DFT results

gaseous Ga(vinyl), name: vinylgallium; ωB97M-V without VV10//ωB97X-D3(BJ); dipole moment 0.47 D
brookite TiO2 with 4 In for Ti and 2 O vacancies in 8 formula units, most stable arrangement identified, P1 cell fully relaxed at 0 GPa; r²SCAN+rVV10 (remark: not checked against measurements; the brookite cell is probably only metastable; the brookite cell is partly reconstructed; the brookite cell's phonons weren't tested); average bond length d$_{av}$ of In 2.155 Å; In effective coordination number 5.6; average bond length d$_{av}$ of Ti 1.879 Å; Ti effective coordination number 4.5
Al-substituted rutile TiO$_2$ (16-f.u. supercell, 2 Al_Ti, 1 oxygen vacancy), lowest arrangement found, (100) film at -1% biaxial strain, space group Cm, the ideal rutile cell's axes, single domain at 0 K and fixed strain; r²SCAN+rVV10 with PBEsol's Born charges and ε∞ (remark: this method missed its lab check; the rutile cell can't hold a distortion that may lower it; undoped rutile TiO2 comes out much too soft); avg. static dielectric constant κ 141; out-of-plane static dielectric constant 86.0; ε$_s$ along a 86.4; static κ along the b axis 76.7; static relative permittivity along the c axis 259
Li$_2$Pt in P6/mmm; RPBE (remark: not checked against measurements; the phonons aren't converged; the lattice has imaginary phonons at 295 K in one or more functionals); ρ₀λ product along a (constant mean free path approximation) 26.7 ×10⁻¹⁶ Ω m²; resistivity–mean free path product for transport along c, constant-λ approximation 7.02 ×10⁻¹⁶ Ω m²; product of bulk resistivity and electron mean free path, averaged over current directions, with constant mean free path 13.8 ×10⁻¹⁶ Ω m²
gas-phase DEA channel HfF(NH$_2$) + e⁻ → HfF⁻ + NH$_2$; CCSD(T)//ωB97X-D3(BJ) (remark: not checked against measurements; the spin-orbit correction may lower a closed shell slightly too much); reaction threshold energy from thermochemistry at 0 K 4.33 eV
ZnSe in F-43m, perfect screw dislocation, Burgers vector 1/2⟨110⟩, line along ⟨110⟩, core structure: shuffle set, in the middle of a six-membered ring, dipole array with cores 20 Å apart; dielectric-dependent r²SCAN hybrid on r²SCAN geometries (remark: not checked against measurements); E$_{core}$ + E$_{el}$ per unit length of dislocation 0.569 eV/Å
the aqueous cleavage of the Si-O bond of Si(OH)3-OSiH3 (a cluster model of SiO2) by water (helped by NH3), 3 further explicit waters, etchant at 1 mol/L, associative path; r²SCAN-D4/SMD//B3LYP-D4 (remark: this method missed its lab check); free energy of activation ΔG$_{act}$ (25 °C, max. rise from reactants or any prior minimum) 53.2 kJ mol⁻¹; log10 k (Eyring, per bond, k in s⁻¹, 25 °C, 1 M etchant) 3.5
hydroxylated bixbyite-type In$_2$O$_3$(111) (3.4 bridging OH nm⁻²), band of the bend of OH bonded to Hf and In (the lower in wavenumber of 2 such; one mode per cell) at the reacting site after the step O-H* + HfCl4 → O-HfCl3* + HCl, computational cell 1.8 nm² in area; rev-vdW-DF2 (remark: not checked against measurements; noisy force constants; the product may have lower forms); IR intensity per cell with the field normal to the surface 0.1 km/mol
wurtzite ZnO alloyed with Mg at 50% of the cation sites, fully relaxed, one Zn$_{24}$Mg$_{24}$O$_{48}$ SQS, uniform switching through the layered hexagonal (P6_3/mmc) structure; r²SCAN+rVV10 (remark: not checked against measurements); transition-state energy for polarization switching, relative to the initial polar state 31.0 meV per formula unit; ΔE(reversed − initial), same dopant site occupancy 0.0 meV per formula unit
Ge (Fd-3m) with N on 1.85% of the Ge sites (8.1×10²⁰ cm⁻³), periodic array of neutral dopants, at the undoped r2SCAN lattice, no spin-orbit coupling, conduction band edge taken at L; LAK on r²SCAN geometries (remark: not checked against measurements); doped-to-undoped conduction band velocity ratio at the filling level for one electron per dopant, corrected for supercell band folding 0.83; conduction-band unfolding weight at the nominal Fermi energy for one electron per impurity 67 %; N contribution to the conduction band at the energy reached by filling it with one electron per dopant 6.1 %; percentage contribution of the replaced atom to the undoped conduction band, at the level it would fill to if each dopant gave one electron 1.9 %
Si(111), with one H on each top Si atom, then modified (added HF: 5.2 per nm²), recoil ejection of SiF3 from the surface, kick along the outward normal to the group SiF3 as a whole, which has 1 Si-Si bond to the surface and whose Si lies 1.13 Å below the highest atom, 1.15 nm² cell at 0 K, one trajectory after a recoil of 6.271 eV; r²SCAN molecular dynamics; restoring force on the SiF$_3$ group at t = 146.8 fs 0.06 eV/Å; restoring force on the SiF$_3$ group at t = 191.8 fs 1.42 eV/Å
HfCl$_4$ on an initially clean TiO$_2$(101) surface, anatase polymorph, intact molecule, surface coverage 0.86 nm^-2; rev-vdW-DF2//r²SCAN+rVV10 (remark: not checked against measurements); E$_{slab}$+ads − E$_{slab}$ − E$_{ads}$,free -2.09 eV
bulk solid SiF$_4$, molecular solid of I$\bar{4}$3m symmetry, primitive cell containing 1 formula unit, packing assumed from the corresponding germanium compound; r²SCAN-D4//rev-vdW-DF2 (remark: the same calculation in rev-vdW-DF2 missed its lab check on differences between like compounds; melting and decomposition are ignored); common logarithm of the equilibrium vapor pressure in Pa at -175 °C -7.6; common logarithm of the equilibrium vapor pressure in Pa at -125 °C -0.7; common logarithm of the equilibrium vapor pressure in Pa at -75 °C 2.7; common logarithm of the equilibrium vapor pressure in Pa at 25 °C 5.9; temperature giving 1 Torr saturation vapor pressure over the solid 187 K
the reaction CHOH* → CH* + OH* on Si-terminated PtSi(011) (axes b < a < c); rev-vdW-DF2; C-O bond length in the transition state (breaking bond) 1.91 Å; ν$_{imag}$ of the transition state (magnitude, slab frozen) 385 cm^-1; q$_{ads}$(TS), net Bader charge -1.20 e; zero-point energy correction to the forward activation energy -0.06 eV
gas-phase reaction TiMeCl3 → TiMeCl2 + Cl; a collision-limit estimate on ωB97M(2)//PBE0-D3(BJ) (remark: not checked against measurements); upper-limit estimate of log10(k$_∞$ / s⁻¹) at T = 200 °C -27.9; upper-limit estimate of log10(k$_∞$ / s⁻¹) at T = 300 °C -20.1; upper-limit estimate of log10(k$_∞$ / s⁻¹) at T = 400 °C -14.5
molybdenite (MoS$_2$) in P6$_3$/mmc, N$_{i}$; DD-RSH-CAM; d$_{min}$(N–S), q = 0 1.64 Å; d$_{min}$(N–S), q = -1 1.65 Å
gas-phase ion-pair formation e⁻ + SiMeI3 → SiI3⁻ + CH3⁺ + e⁻; ωB97M-V//ωB97X-D3(BJ) (remark: not checked against measurements); reaction threshold energy from thermochemistry at 0 K 10.08 eV
interstitial F at the coincidence interface of C54 TiSi2(001) with Ti-terminated TiN(111), most stable interstitial site, one solute atom per 1.38 nm², matched at 7:19 surface cells, rotated by 4.2°, TiN strained by -3.1% and -3.6%, with a the shortest axis and c the longest; r2SCAN meta-GGA (remark: not checked against measurements; an idealized interface, with no sites tried inside the TiN; may not be fully relaxed; the host has moments that may be an artifact; the interface was relaxed in a higher electronic state); ΔE$_{seg}$ (bulk interstitial reference in TiSi$_2$, negative = segregation favored) -2.93 eV
reaction MoH2Cp2* → MoH2(Cp)* + (Cp)* on Mo(110) precovered with 11.4 H per nm², slab area 1.75 × 10⁻¹⁴ cm² per cell; optB88-vdW//rev-vdW-DF2 (remark: the same calculation in rev-vdW-DF2 missed its lab check on clean surfaces' barriers); transition-state energy referenced to the vapour-phase reactant -3.20 eV
atomic Cl adlayer on Al-terminated Al$_3$Ta(110), slab area 1.4 × 10⁻¹⁴ cm² per cell; r²SCAN+rVV10//rev-vdW-DF2 (remark: not checked against measurements); average formation energy per adsorbate at a coverage of 0.7 nm⁻², relative to gas-phase Cl$_2$ -2.61 eV; average formation energy per adsorbate at a coverage of 2.9 nm⁻², relative to gas-phase Cl$_2$ -2.52 eV; average formation energy per adsorbate at a coverage of 4.3 nm⁻², relative to gas-phase Cl$_2$ -2.48 eV
Ru(0001), with a quarter layer of O in hcp hollows (2×2), surface Ru atom (bonded to O and 9 Ru, and to O of the adsorbate; 1.1 Å below the adsorbate-free surface's top heavy atom; one of 2 alike) beside intact adsorbed O2, coverage 0.99 per nm²; r²SCAN on r²SCAN+rVV10 geometries (remark: at best metastable, as a reacted form is lower); Bader effective charge of ruthenium in the ground state 0.41 e; q$_{Bader}$(Ru) with the core hole (hole charge included) 0.09 e
α-cristobalite SiO$_2$(101) surface with 4.9 single silanol groups per nm², band of the Si-O stretch of OH bonded to Hf and Si (mixed with the motion of the slab's own bonds; one mode per cell) at the reacting site before the step O-HfCl3* + H2O → O-HfCl2(OH)* + HCl (earlier: HfCl4 binds at O-H and loses Cl as HCl), computational cell 1.6 nm² in area; DFT (PBEsol); mean bond length ⟨r⟩ of the stretching bonds 1.685 Å
gas-phase reaction Pb(NEtMe)2 → PbH(NEtMe) + MeN=CHMe; ωB97M-V//PBE0-D3(BJ) (remark: not checked against measurements); heat of reaction at 298 K (ΔH, negative if exothermic) 83.6 kJ mol⁻¹; Gibbs free energy of reaction at 298 K and 1 bar 31 kJ mol⁻¹; Gibbs free energy of reaction at 500 K and 1 bar -8 kJ mol⁻¹; Gibbs free energy of reaction at 700 K and 1 bar -47 kJ mol⁻¹
amorphous In-Ga-O with In:Ga = 1:5, Ga atom (bonded to 5 O; 3.97 Å from the defect) at an O vacancy holding one H (charge -1; as H on metal; the missing O was bonded to 3 Ga; nearest metals Ga at 1.6 Å, In at 1.8 Å, Ga at 2.1 Å, Ga at 3.1 Å and Ga at 3.4 Å); r2SCAN meta-GGA (remark: such values missed their lab check; a learned potential made the glass; metals trap two of the electrons, and in HSE06 such forms are almost never as stable as charge +1); ⁷¹Ga quadrupole coupling constant (C_Q) 18.2 MHz; asymmetry parameter of the nuclear quadrupole interaction 0.40